Computed values

- Ti2Nb2CN3 in P4/mmm, #123, (110) surface, 8.6-Å-thick slab: r²SCAN near-Fermi-level density of states (DOS, window half-width ≈ 0.2 eV) 0.426 states/eV per atom
- Hf2Ir in I4/mmm, #139, (001) surface, 15.6-Å-thick slab: r²SCAN near-Fermi-level density of states (DOS, window half-width ≈ 0.2 eV) 0.706 states/eV per atom
- Ti3TaNb in C2/m, (110) surface, 12.8 Å film: HISS near-Fermi-level density of states (DOS, window half-width ≈ 0.2 eV) 0.895 states/eV per atom
- Ba3Ag2Sn2 in C2/m, #12, (010) surface, 7.4-Å-thick slab: r2SCAN+SOC near-Fermi-level density of states (DOS, window half-width ≈ 0.2 eV) 0.642 states/eV per atom
- IrCo2 in C2/m, #12, (100) surface, 8.9-Å-thick slab: TM near-Fermi-level density of states (DOS, window half-width ≈ 0.2 eV) 1.152 states/eV per atom, spin polarisation in the vicinity of the Fermi level -28.19 %, largest on-site spin moment 1.994 μB
- ZrNb3C3 in R3m, #160, (11-20) surface, 4.7-Å-thick slab: PBEsol near-Fermi-level density of states (DOS, window half-width ≈ 0.2 eV) 0.671 states/eV per atom
- GdPd2In in Fm-3m, #225, (110) surface, 9.5-Å-thick slab: HISS near-Fermi-level density of states (DOS, window half-width ≈ 0.2 eV) 0.427 states/eV per atom, spin polarisation in the vicinity of the Fermi level -3.21 %, largest on-site spin moment 7.101 μB
- Sc2CuGa2 in P4/mbm, #127, (100) surface, 12.9-Å-thick slab: LDA near-Fermi-level density of states (DOS, window half-width ≈ 0.2 eV) 0.827 states/eV per atom
- FeBi2 in I4/mcm: r²SCAN near-Fermi-level density of states (DOS, window half-width ≈ 0.2 eV) 0.638 states/eV per atom, spin polarisation in the vicinity of the Fermi level -49.46 %, largest on-site spin moment 2.832 μB
- V4W3 in I4/mmm, #139, (101) surface, 9.1-Å-thick slab: v2-sregTM near-Fermi-level density of states (DOS, window half-width ≈ 0.2 eV) 1.043 states/eV per atom
- Nb2WMo8 in C2/m, #12, (001) surface, 13.6-Å-thick slab: rev-vdW-DF2 near-Fermi-level density of states (DOS, window half-width ≈ 0.2 eV) 0.805 states/eV per atom
- HfZrNbS6 in P312, #149, atomically thin sheet, number of layers: 1: HSE06+D3(BJ) near-Fermi-level density of states (DOS, window half-width ≈ 0.2 eV) 0.395 states/eV per atom